DFT results

- Ba₂RuSnO₆ [P4/mmm]: GGA-PBEsol DOS near E_F (about ±0.2 eV) 0.368 states/eV per atom, near-E_F spin polarization -42.45 %, maximum local spin moment 1.335 Bohr magnetons
- WC-type molybdenum monocarbide: LDA (VWN) DOS near E_F (about ±0.2 eV) 0.218 states/eV per atom, average electron speed at the Fermi level 5.508 10⁵ m/s, polarization-averaged intraband plasma energy 4.181 eV, free-carrier plasma energy in the ab plane 4.337 eV, ħω_p,c 3.851 eV, directionally averaged resistivity–mean free path product 16.46 10⁻¹⁶ Ω m²
- cubic lanthanum(III) hydride: GGA-PBE DOS near E_F (about ±0.2 eV) 0.036 states/eV per atom
- TiVSi₄ [Amm2], biaxially strained by -2.4% in the (010) plane: GGA-PBE (remark: doubtful: the k-mesh, or the interpolation on it, may be too coarse) DOS near E_F (about ±0.2 eV) 0.520 states/eV per atom